{"compound": "gas-phase dissociative electron attachment e⁻ + TiCl2(OMe)2 → TiCl(OMe)2 + Cl⁻", "method": "PBE0-D3(BJ)//ωB97X-D3(BJ)", "remark": "not checked against measurements", "thermochemical threshold energy at 0 K [eV]": 0.58}